DFT results

* amorphous HfO2 with 6.7 OH per nm², HfCl4 adsorbed on a full inhibitor layer of benzotriazole (bound by benzotriazole + OH* → C6H4N3* + H2O; 4.2 per nm²), less one molecule per cell,, 1.19 nm² cell: transition-state theory on ωB97M-V//r²SCAN+rVV10 (remark: not checked against measurements; it binds more strongly between the inhibitors; one patch of a glass that a learned potential made; rates may be too high at low temperature; with estimated vibrations) Arrhenius Ea for molecular desorption at 250 °C 1.27 eV, log10[k_des,mol (s⁻¹)] at 150 °C 3.7, log10[k_des,mol (s⁻¹)] at 250 °C 6.6, log10[k_des,mol (s⁻¹)] at 350 °C 8.5